amorphous Ga-Zn oxide (Ga:Zn = 1:2), Zn atom (neighbours O at 1.91, 1.97, 2.00 and 2.13 Å; nearest metal Zn at 2.86 Å; 3.69 Å from the defect) at an O vacancy (charge +2; the missing O was bonded to 1 Ga and 3 Zn; nearest metals Zn at 2.3 Å, Zn at 2.8 Å, Zn at 3.3 Å, Zn at 3.3 Å and Zn at 3.6 Å) | r2SCAN ΔSCF (remark: not checked against measurements; a learned potential made the glass; includes a lasting rearrangement of the glass; without the cell's charged background, about 0.2 eV higher per unit of positive charge) | Zn 2p chemical shift in binding energy, referenced to the average of all Zn sites in the defect-free film: -0.48 eV
ZnInGaO4 (R3m, No. 160), Co(In) | r2SCAN with HSE06 band edges (remark: such peaks were too low in GaN; this method missed its lab check on levels) | luminescence band maximum for radiative capture of an electron by the defect with charge +1: 1.29 eV
amorphous multicomponent oxide with In, Ga and Zn cations in a mole ratio of 3:1:1, O atom (bonded to 3 In and 1 Ga; 2.84 Å from the defect) at an O vacancy holding one H (charge -1; as H on metal; the missing O was bonded to 4 In; nearest metals In at 2.2 Å, In at 2.3 Å, In at 2.5 Å, In at 2.6 Å and Ga at 3.5 Å) | LAK on r2SCAN geometries (remark: such values missed their lab check; a learned potential made the glass; it may ionize in a larger cell; metals trap two of the electrons, and in HSE06 such forms are almost never as stable as charge +1) | electric quadrupole coupling constant C_Q of the O-17 nucleus: -2.70 MHz
H interstitial near the amorphous HfO2/monolayer WS2 interface, 0.4 Å inside 1L WS2 from interface #1, 1 O neighbours at charge +1, 1 Hf neighbours at charge -1 | TASK (remark: one site in one model; one charge is only metastable; its depth differs with its charge; the same calculation in HSE06 missed its lab check) | trap level E_t(+1/-1) measured from E_V of the WS2 monolayer: 2.23 eV
anatase TiO2 (I41/amd, No. 141), Ni(Ti), charge +2, spin 1, about C2 symmetry, nucleus: Ti with 6 O at 1.87 to 2.37 Å, 2.37 Å from the atom with the most spin, mean of 2 alike | DD-PBE0 on HSE06 geometries (remark: not checked against measurements; a lower, rearranged state exists) | nuclear quadrupole coupling constant C_Q of ⁴⁷Ti: 32.6 MHz
AlN, nearest-neighbor Ga(Al)–Ti(Al) pair, charge 0, spin 1/2, about C1 symmetry, nucleus: Ti with 4 N at 1.96 to 2.05 Å, part of the defect and with the most spin | PBEsol on HSE06 geometries (remark: transition-metal guests' couplings missed their lab check; much of the isotropic part may be the PAW potential's error; the orbital term is left out, and may be large) | isotropic hyperfine parameter a for ⁴⁷Ti: 26.6 MHz
reaction Ir(C2H4)2(acac)* → Ir(C2H4)2* + acac* on Ir(111) precovered with 15.5 Zn per nm², 1.61 nm² cell, acac: acetylacetonate | harmonic transition-state theory on RPBE//rev-vdW-DF2 (remark: the barrier may be far too high, as the path may not begin at the reactant's lowest pose; the saddle is mainly another motion than the bond's breaking; may be too fast, as any rise to the separated fragments isn't counted; the reactant is unbound in this method, so this means little) | lg(k_fwd/s⁻¹) at 200 °C: -6.0 | lg(k_fwd/s⁻¹) at 300 °C: -2.8 | lg(k_fwd/s⁻¹) at 400 °C: -0.6
amorphous In-Zn-O with In:Zn = 2:1, O atom (bonded to 3 In and 1 Zn at 2.07 to 2.14 Å), defect-free, melt-quenched sample 6 | r2SCAN with semicore states (remark: such values missed their lab check; a learned potential made the glass) | electric quadrupole coupling constant C_Q of the O-17 nucleus: 3.21 MHz
reaction Ru(tmm)(CO)3* → Ru(CH2C(CH)CH2)(CO)3* + H* on Ru(10-15) precovered with 8.9 CO per nm², 1.69 nm² cell, tmm: trimethylenemethane | RPBE//rev-vdW-DF2 | apparent activation barrier, referenced to the gas-phase reactant: 2.80 eV | ΔE_a,app (covered − clean), with gas-phase reference states: 4.19 eV
Mo((CH3)3CN)2(N(CH3)2)2 adsorbed on Si-terminated tetragonal MoSi2(112) precovered with 3.6 I per nm², 1.65 nm² of surface per periodic cell | r2SCAN+rVV10//rev-vdW-DF2 (remark: the same calculation in rev-vdW-DF2 missed its lab check on clean surfaces) | adsorption energy (negative values indicate binding): -3.11 eV
Mo (Im-3m), ordered alloy with Ru on 1 of 16 Mo sites, neutral Mo15Ru cell of symmetry Pm-3m, in tension along [100], other stresses relaxed | r2SCAN | Cauchy stress at 12.5% tensile strain: 27.9 GPa | Cauchy stress at 13.8% tensile strain: 27.4 GPa | Cauchy stress at 15% tensile strain: 26.0 GPa
pristine Al(111), band of the antisymmetric Mo-F stretch of F bonded to Al and Mo (mixed with the motion of the slab's own bonds; 2 modes per cell) at the reacting site after the step MoF6 → MoF5* + F*, cell covering 1.1 square nanometres | r2SCAN+rVV10 (remark: such values missed their lab check in r2SCAN+rVV10; the product may have lower forms; less sure, as it couples to atoms that were held) | intensity-weighted average harmonic wavenumber: 347 1/cm
a Si dangling bond (backed by two Ge and one Si) near the interface of HfO2/SiO2 on Si0.75Ge0.25(001) strained to Si, 0.6 Å into the Si0.75Ge0.25 from interface 4, the lower (001) face of Si0.75Ge0.25 against SiO2, total charge 0, reaction: Si• + H2 → Si-H + H | r2SCAN+rVV10 (remark: one path at one site in one model; an end point may not be fully relaxed; the same calculation in HSE06 missed its lab check) | ΔE_rxn (separated reactants → separated products): 1.29 eV
HfO2 (polar orthorhombic Pca2₁) doped with Y on 6.25% of the cation sublattice and charge-balanced by vacancies on 1.56% of O sites, Hf30Y2O63 SQS (one configuration), (001) film strained biaxially by 0%, collective polarization reversal, anions crossing the cation planes, Pbcm-mediated | PBEsol (remark: not checked against measurements) | polarisation switching barrier: 166.9 meV per formula unit | energy of the polarization-reversed state with respect to the starting state, for a fixed dopant arrangement: 2.9 meV per formula unit | switched charge density along c divided by two (P_s): 67.2 μC/cm²
cubic Y2O3, Al(Y), charge +1, spin 1/2, on the Y site with 6 O at a mean 2.28 Å, about C1 symmetry, nucleus: Y with 6 O at 2.21 to 2.35 Å, 2.32 Å from the atom with the most spin | HSE06 (remark: the isotropic part lacks core polarization) | isotropic hyperfine constant a of yttrium-89: 5.89 MHz | ⁸⁹Y uniaxial hyperfine constant (A∥ − a_iso)/2: -0.13 MHz
NiAl (Pm-3m, No. 221), randomly distributed substitutional Nb on Al sites, 2.8 per 100 lattice sites, i.e. 6% of the Al sublattice, ferromagnetic initialization | PBEsol | root mean square deviation (RMSD) of atomic positions from the lattice sites: 0.04 Å | peak principal strain w.r.t. the perfect crystal of equal volume, any cell, error up to 2 percentage points: 0.2 %
the gas-phase ligand exchange Al(CH3CH(CH3)O)(CH3)2 + Ga(CH3)3 → Al(CH3)3 + Ga(CH3CH(CH3)O)(CH3)2 | ωB97X-D3(BJ) | length of the newly formed Al–C bond in the first product: 1.96 Å | Al–C Mayer bond order in the first product (new bond): 1.06 | Hirshfeld partial charge on the Al atom of the first product: 0.59 e | length of the newly formed Ga–O bond in the second product: 1.80 Å | Ga–O Mayer bond order in the second product (new bond): 1.02 | Hirshfeld charge on Ga in the second product: 0.55 e
H interstitial near the Si(001) interface with Si2N2O, 8.4 Å into the Si from interface 1, bonded to 2 Si at charge +1, bonded to 1 Si at charge -1 | HISS (remark: one site in one model; a metastable level in HSE06; the same calculation in HSE06 missed its lab check) | thermodynamic transition level ε(+1/0) relative to the Si valence band maximum: 1.24 eV | thermodynamic transition level ε(0/-1) relative to the Si valence band maximum: 0.99 eV
hexagonal La2O3 (P-3m1), Al on La's site next to Y on La's site, charge +1, spin 1/2, about C1 symmetry, nucleus: Y with 7 O at 2.25 to 2.61 Å, part of the defect, 2.47 Å from the atom with the most spin | r2SCAN on HSE06 geometries (remark: a lower, rearranged state exists) | Voronoi spin population of the atom: -0.009 electrons
bare ZrN(100), ordered monolayer of the amine C12H27N (R-NH2 → RNH2*, R = dodecyl), 3.82 molecules per nm², 2 per cell | rev-vdW-DF2 (remark: this kind of calculation missed its lab check) | monolayer thickness (top atom of the uncoated surface to top atom of the molecules, excluding H): 12.4 Å
ordered GeSe0.25S0.75 (P-1, No. 2), Bi(Se), atomically ordered alloy | DD-RSH-CAM (remark: a charge may not be stable; this method missed its lab check on levels) | FWHM at room temperature of the luminescence from electron capture by a centre of charge 0: 0.28 eV
amorphous SiO2 with one OH group per six Si atoms (Si36O75H6 model), reaction Si-O + CH3OH → Si-OCH3 + H-O of one molecule with one Si-O bond, one site picked for a low-lying product, d(Si–O) = 1.61 Å, ∠Si–O–Si = 141°, attacked Si bound to 4 O, leaving O to 2 Si | r2SCAN on r2SCAN+rVV10 geometries (remark: the same calculation in r2SCAN+rVV10 missed its lab check on reaction energies; the glass is a bond-switching model) | energy change on reaction, starting from the free gas and the gas-free glass (negative when favoured): -0.35 eV
Al-for-Si substitution at the commensurate tetragonal MoSi2(110)/bcc Ta(110) interface, Γ = 1/1.06 atoms/nm², 3:7 interface supercell, twisted by 24.7°, Ta lattice strained 1.4% and -3.1% | RPBE (remark: the same calculation in r2SCAN missed its lab check; an idealized interface, with no sites tried inside the Ta; the conductor would break within itself first) | solute-induced change in the work of separation per solute atom in the Rice-Wang model, solute on the MoSi2 side after fracture (negative = embrittling): -0.40 eV
clean platinum (111) surface, ordered monolayer of the phosphonic acid C6H7O3P (R-PO(OH)2 → RPO3H* + ½ H2, R = phenyl), 5 × 10¹⁴ molecules/cm², 2 per cell | BEEF-vdW on rev-vdW-DF2 geometries (remark: this kind of calculation missed its lab check; such changes were mostly too negative; includes a rearrangement of the surface) | work function difference (coated minus uncoated): -2.43 eV
amorphous multicomponent oxide with In, Ga and Zn cations in a mole ratio of 1:3:6, O atom (bonded to 2 In and 2 Zn; 2.47 Å from the defect) at an O vacancy holding two H (charge 0; as two H on metals; the missing O was bonded to 3 In and 1 Zn; nearest metals Zn at 2.3 Å, In at 2.3 Å, In at 2.4 Å, In at 2.5 Å and In at 3.0 Å) | LAK on r2SCAN geometries (remark: such values missed their lab check; a learned potential made the glass) | electric quadrupole coupling constant C_Q of the O-17 nucleus: -2.65 MHz
SiC (F-43m, No. 216), interstitial F at the core of the 30° Shockley partial dislocation with Si core atoms, Burgers vector 1/6⟨112⟩, line along ⟨110⟩, glide plane (111), core structure: glide set, with its core atoms paired along the line, one defect per 12.3 Å of line | r2SCAN (remark: this method missed its lab check in Si) | segregation energy to the dislocation with E_F at VBM + 0.49 eV, sign chosen so that positive means attraction: 3.72 eV | segregation energy to the dislocation with E_F at VBM + 1.72 eV, sign chosen so that positive means attraction: 1.71 eV
amorphous Sc2O3, one Ne atom, at one cell's bottleneck, in a ring of 5 Sc and 5 O atoms, centred 1.52 Å from the nearest atom of the undisturbed glass, closest contact Ne to Sc 2.18 Å | r2SCAN+rVV10 (remark: a learned potential made the glass; bonds of the glass change; one of the path's saddles is unconfirmed, so the barrier may be too low; a lower path may be missing) | hop length: 4.9 Å | maximum net displacement of a glass atom in the jump over the barrier: 0.5 Å | barrier height of that single hop above the higher of its two minima, at coarser numerical settings: 1.05 eV | diffusion barrier of that individual hop from its more stable site, with coarser settings: 1.12 eV
IrO2 (P42/mnm, No. 136), Ta impurity, element-rich limits at μ_i = μ_i(pure element) or where a vacancy formation energy reaches zero, other compounds neglected | RPBE on r2SCAN geometries (remark: not checked against measurements; this route is in doubt) | Q_int (equilibrium, Ir-rich, from the most stable site): 6.94 eV | Q_int (equilibrium, O-rich, from the most stable site): 8.76 eV
gaseous BMe3(PMe3), name: trimethyl(trimethylphosphine)boron | CCSD(T)//ωB97X-D3(BJ) (remark: not checked against measurements) | ionization energy without geometry relaxation: 9.15 eV | IP_ad: 8.20 eV
the third intermediate in the aqueous cleavage of the Si-H bond of SiH2(NH2)-H (a cluster model of hydrogen-rich nitride or polysilazane) by HF2⁻, 3 further explicit waters, etchant at 1 mol/L, associative path; at this point: with the bond broken and a new group on the center | ωB97M-V/SMD//B3LYP-D4 | intrinsic atomic orbital partial charge on the central silicon atom: 1.43 e | net atomic charge of the leaving H from IAO population analysis: -0.56 e
amorphous In-Ga-O with In:Ga = 1:1, In atom (bonded to 6 O; 3.52 Å from the defect) at an O vacancy with one H 2.5 Å away (charge -1; as H on metal; the missing O was bonded to 3 In; the metals nearest to the vacant site are In at 1.6 Å, In at 1.9 Å, In at 2.2 Å, Ga at 3.2 Å and In at 3.5 Å) | HSE06 on r2SCAN geometries (remark: such values missed their lab check, which had only other elements; a learned potential made the glass; metals trap two of the electrons, and in HSE06 such forms are almost never as stable as charge +1) | C_Q(¹¹⁵In): -391 MHz
amorphous In-Ga-Zn oxide (In:Ga:Zn = 3:1:2), O atom (bonded to 3 In and 1 Zn; 2.80 Å from the defect) at an O vacancy with one H 2.1 Å away (charge -1; as H on metal; the missing O was bonded to 3 In; the metals nearest to the vacant site are In at 1.8 Å, In at 2.1 Å, In at 2.5 Å, In at 3.7 Å and In at 3.7 Å) | HSE06 on r2SCAN geometries (remark: such values missed their lab check; a learned potential made the glass; the structure isn't a minimum in HSE06; it may ionize in a larger cell; metals trap two of the electrons, and in HSE06 such forms are almost never as stable as charge +1) | electric quadrupole coupling constant C_Q of the O-17 nucleus: -2.13 MHz